Calculated properties

- tetragonal ordered AlP0.75As0.25 (space group P-4m2, No. 115), [100] axis strained uniaxially by +0.8%: PBEsol energy relative to the unstrained structure 0.475 meV/atom, uniaxial stress (+ tensile, − compressive) 0.926 GPa
- rock-salt MgSe (space group Fm-3m), -2% biaxial strain in the (001) plane: PET-OMAD-S (machine-learned potential) energy relative to the unstrained structure 7.701 meV/atom, mean in-plane stress (negative in compression) -3.217 GPa
- orthorhombic Pb4 S3 Se2 Sn1 (space group Imm2, No. 44), -3% equibiaxial strain in (100): r²SCAN energy relative to the unstrained structure 16.93 meV/atom, mean in-plane stress (negative in compression) -3.453 GPa
- AlB2-type magnesium diboride (space group P6/mmm, No. 191), under +1.5% shear between [1-100] and [11-20]: CHGNet 0.3.0 (machine-learned potential) energy relative to the unstrained structure 0.398 meV/atom, shear component of the stress tensor 0.781 GPa
- orthorhombic Al2 In1 N3 (space group Imm2, No. 44), +2.4% equibiaxial strain in (001): PET-MAD-S 1.6 (machine-learned potential) energy relative to the unstrained structure 10.08 meV/atom, mean in-plane stress (negative in compression) 5.483 GPa
- Li2O (space group P42/mnm), +3% biaxial strain in the (001) plane, other dimensions held: LDA energy relative to the unstrained structure 7.564 meV/atom, mean in-plane stress (negative in compression) 4.205 GPa
- Mg3ZnO4 (space group P4/mmm), -4.5% uniaxial strain along [100], other dimensions held: PET-MAD-S 1.6 (machine-learned potential) energy relative to the unstrained structure 22.18 meV/atom, uniaxial stress (+ tensile, − compressive) -17.76 GPa
- monoclinic Ca1 Ge4 O9 (space group C2, No. 5), -0.5% equibiaxial strain in (010): MACE-MPA-0 (machine-learned potential) energy relative to the unstrained structure 0.416 meV/atom, mean in-plane stress (negative in compression) -1.060 GPa
- tetragonal Ba1 Bi4 Cs4 Sr3 (space group I-42m, No. 121), +0.8% equibiaxial strain in (001): PBEsol energy relative to the unstrained structure 0.396 meV/atom, mean in-plane stress (negative in compression) 0.159 GPa
- wurtzite boron phosphide, +2.25% (11-20) biaxial strain, out-of-plane dimension fixed: WC energy relative to the unstrained structure 16.26 meV/atom, mean in-plane stress (negative in compression) 9.308 GPa
- Bi4SeTe5 (space group R-3m), +0.8% uniaxial strain along [1-100]: GFN1-xTB (tight binding) energy relative to the unstrained structure 0.173 meV/atom, uniaxial stress (+ tensile, − compressive) 0.222 GPa
- orthorhombic ordered In0.5Al0.5N (space group Pmc2_1, No. 26), -1.6% equibiaxial strain in (010): PBEsol energy relative to the unstrained structure 6.341 meV/atom, mean in-plane stress (negative in compression) -4.962 GPa
- 1T-HfS2 (space group P-3m1), +3.6% uniaxial strain along [1-100]: r2SCAN+D3(BJ) energy relative to the unstrained structure 12.40 meV/atom, uniaxial stress (+ tensile, − compressive) 5.016 GPa
- In5N4P (space group R3m), -0.75% uniaxial strain along [0001]: GFN1-xTB (tight binding) energy relative to the unstrained structure 0.237 meV/atom, uniaxial stress (+ tensile, − compressive) -0.643 GPa
- tetragonal ordered Sn0.25Ge0.75 (space group P-4m2, No. 115), under +2.25% shear between [110] and [001]: PET-MAD-S 1.6 (machine-learned potential) energy relative to the unstrained structure 1.477 meV/atom, shear component of the stress tensor 0.806 GPa
- rhombohedral Mg3 Se2 Te3 Zn2 (space group R3m, No. 160), +3% equibiaxial strain in (10-10): BLYP energy relative to the unstrained structure 11.32 meV/atom, mean in-plane stress (negative in compression) 1.846 GPa
- hexagonal ZrO (space group P-62m), +3.6% shear strain between [0001] and [1-100]: PET-OMat-S (machine-learned potential) energy relative to the unstrained structure 7.809 meV/atom, shear component of the stress tensor 5.222 GPa
- tetragonal Ge1 Rb2 Se4 Zn1 (space group I-42m, No. 121), -1% equibiaxial strain in (100): PET-MAD-S 1.6 (machine-learned potential) energy relative to the unstrained structure 1.234 meV/atom, mean in-plane stress (negative in compression) -0.696 GPa
- O1-nickel dioxide (space group P-3m1, No. 164), under +1.2% shear between [1-100] and [0001]: r2SCAN+D3(BJ) energy relative to the unstrained structure 0.043 meV/atom, shear component of the stress tensor 0.114 GPa
- trigonal Hg1 S1 Te3 Zn3 (space group P3m1, No. 156), +1.6% equibiaxial strain in (10-10): MACE-MPA-0 (machine-learned potential) energy relative to the unstrained structure 3.258 meV/atom, mean in-plane stress (negative in compression) 1.115 GPa
- trigonal S2 Se1 Zn3 (space group P3m1, No. 156), +1.5% equibiaxial strain in (0001): LDA energy relative to the unstrained structure 3.888 meV/atom, mean in-plane stress (negative in compression) 2.366 GPa
- monoclinic S1 Sb4 Se4 Te1 (space group P2/m, No. 10), -1% equibiaxial strain in (001): MACE-MPA-0+D3(BJ) (machine-learned potential) energy relative to the unstrained structure 0.964 meV/atom, mean in-plane stress (negative in compression) -0.591 GPa
- Rh3Zn2Sb (space group P-3m1), +3% uniaxial strain along [11-20], other dimensions held: PET-OMat-S (machine-learned potential) energy relative to the unstrained structure 9.391 meV/atom, uniaxial stress (+ tensile, − compressive) 6.442 GPa
- C (space group R-3m), +1.2% shear strain between [1-100] and [0001]: rVV10 (remark: doubtful: the cell may not be fully relaxed) energy relative to the unstrained structure -0.010 meV/atom, shear component of the stress tensor -0.021 GPa
- monoclinic Pb5 S2 Sn1 Te4 (space group Pm, No. 6), -1.2% equibiaxial strain in (100): r²SCAN energy relative to the unstrained structure 1.999 meV/atom, mean in-plane stress (negative in compression) -0.378 GPa
- orthorhombic O4 Sb1 Sc1 (space group Cmmm, No. 65), -3% equibiaxial strain in (010): WC energy relative to the unstrained structure 41.55 meV/atom, mean in-plane stress (negative in compression) -19.75 GPa
- trigonal Cl1 O6 Pt1 Rb1 (space group P312, No. 149), [0001] axis strained uniaxially by -1%: r2SCAN+rVV10 energy relative to the unstrained structure 0.317 meV/atom, uniaxial stress (+ tensile, − compressive) -0.716 GPa
- tetragonal Co1 Ta2 (space group I4/mcm, No. 140), -1% equibiaxial strain in (110): r²SCAN energy relative to the unstrained structure 3.032 meV/atom, mean in-plane stress (negative in compression) -3.245 GPa
- Be2Hg2STe3 (space group Pmm2), -2% biaxial strain in the (001) plane: optB86b-vdW energy relative to the unstrained structure 4.434 meV/atom, mean in-plane stress (negative in compression) -1.365 GPa
- trigonal C4 Hf1 Sn2 Ti1 (space group P3m1, No. 156), -2% equibiaxial strain in (11-20): PBEsol energy relative to the unstrained structure 9.706 meV/atom, mean in-plane stress (negative in compression) -5.036 GPa
- orthorhombic Ga2 Ge1 O4 (space group Ama2, No. 40), +1% equibiaxial strain in (010): GFN1-xTB (tight binding) energy relative to the unstrained structure 1.350 meV/atom, mean in-plane stress (negative in compression) 1.376 GPa
- rhombohedral Al2 B3 N5 (space group R3m, No. 160), -0.75% equibiaxial strain in (0001): LDA energy relative to the unstrained structure 1.950 meV/atom, mean in-plane stress (negative in compression) -5.297 GPa